First-principles data

r²SCAN+rVV10 run on one HCl molecule on free-standing monolayer h-BN with a ten-atom, two-ring pore whose 8 edge atoms are each terminated by one H, the relaxed defect's two sides differ, and one is called the upper, in its physisorption well on the upper side on the way in finished: max. atomic displacement (sheet) = 0.41 Å, total spin magnetic moment = 0.00 Bohr magnetons